Computed values

Calculations on ZrTiN2 (space group P3m1) with PBEsol yield a lattice constant a of 3.045 Å and a lattice constant c of 5.256 Å.
With HSE06, we obtain for a 2D sheet of Sc2Ge2Se5 (space group P-3m1) (1 layer thick) a calculated band gap of 1.4 eV.
Calculations on the hexagonal tantalum disilicide(0001) surface (4.4 Å thick layer) with r2SCAN yield a density of states within about 0.2 eV of the Fermi level of 0.542 states/eV per atom.
With PBE, we obtain for the Co3Cu(111) surface (space group Pm-3m) (6.1 Å thick layer) a calculated band gap of 0.0 eV.
Calculations on a neutral titanium interstitial in TiSb2 (titanium diantimonide) (space group I4/mcm) (24-atom host supercell, Ti-rich regime) with SCAN (remark: doubtful: it includes the strain energy of another functional's geometry) yield a defect formation energy of 2.6 eV.
With PBE, we obtain for a (010)-oriented slab of TiSnO4 (~10 Å thick ({110} of the parent tetragonal lattice), outermost O replaced by Se) a mean distance to the nearest neighbour of 2.067 Å, a height between the outermost atoms of 10.92 Å and a distance from a replaced site to the nearest atom of the rest of the film of 2.546 Å.
Calculations on the (11-20) surface of PbSnSSe (space group R3m) (8.5 Å film) with LDA yield an ionization potential of 4.9 eV.
With HSE06@PBE, we obtain for a (100) slab of YAP (yttrium orthoaluminate) (8.0 Å thick layer) an electron affinity of 2.4 eV.
With PBEsol, we obtain for the Pb3Sn2S2Se3(11-20) surface (space group R-3m) (4.3 Å thick layer) an ionization potential of 4.8 eV.
In the lab, SnS (Pnma) shows an ionisation energy of 4.71 eV (single crystal, 300 K, XPS). With LDA, we obtain for the alpha-tin monosulfide(110) surface (space group Pnma) (7.6 Å thick layer) an ionization potential of 5.4 eV.
With PBEsol, we obtain for the Ta2Nb2Mo2C3(001) surface (space group C2/m) (7.0 Å thick layer) a mean distance to the nearest neighbour of 2.127 Å, a distance between the film's outermost nuclei of 4.894 Å and a shortest distance between two atoms of 2.111 Å.
With HSE06@PBE, we obtain for the (001) surface of ferruccite (NaBF4) (space group Cmcm) (3.4 Å film) a calculated band gap of 9.6 eV.
Calculations on a (11-20) slab of NiAl (nickel monoaluminide) (space group R-3m) (5.4 Å thick layer) with PBEsol yield a density of states within about 0.2 eV of the Fermi level of 0.589 states/eV per atom.
With PBEsol, we obtain for KNaPb7 (space group P3m1) a density of states within about 0.4 eV of the Fermi level of 0.525 states/eV per atom.
With PBEsol, we obtain for a neutral indium vacancy defect (next to 1 P and 3 Sb) in In5P2AsSb2 (space group Cm) (30-atom simulation cell, with respect to the elemental phases) (remark: doubtful) a defect formation energy of 1.8 eV.
Calculations on Rb3AgAu2C6N6 (space group P-1) with revPBE yield an energy of formation of -0.2 eV per atom.
Experimentally, GeO2 (phase not stated) has a formation enthalpy of -538 kJ/mol (298 K). Calculations on GeO2 (germania) (space group P6_322) with r2SCAN yield an energy of formation of -1.7 eV per atom.
With PBEsol, we obtain for the SbSe3(100) surface (space group P4/mmm) (11.6 Å thick layer) a surface energy of 0.1 J/m².
Calculations on Mg2Pd3O8 (space group P6_3mc) with MACE-MPA-0 (machine-learned potential) yield an energy of formation of -1.2 eV per atom.
With rev-vdW-DF2, we obtain for the wurtzite indium antimonide(11-20) surface (6.9 Å thick layer) (remark: doubtful: it includes the strain energy of another functional's geometry) a surface energy of 0.4 J/m².
Calculations on FePtGa2 (space group P4/mmm) with LDA (remark: doubtful) yield a density of states within about 0.2 eV of the Fermi level of 0.341 states/eV per atom.
Calculations on a sheet of Sb2Se2Te (space group R3m) (1 layer) with PBE+D3 (remark: doubtful: it includes the strain energy of another functional's geometry) yield an energy of formation of -0.2 eV per atom.
With PBEsol, we obtain for hafnium incorporated on the titanium sublattice in TiB (titanium monoboride) (space group Pnma) (1 of 16 replaced) a density of states within about 0.4 eV of the Fermi level of 0.533 states/eV per atom.
With PBEsol, we obtain for Ga3As2Sb (space group C2) a lattice constant a of 12.98 Å, a lattice constant b of 5.799 Å, a lattice constant c of 8.235 Å, a density of 5.429 g/cm³, a mean distance to the nearest neighbour of 2.483 Å and a β of the conventional cell of 108.4 °.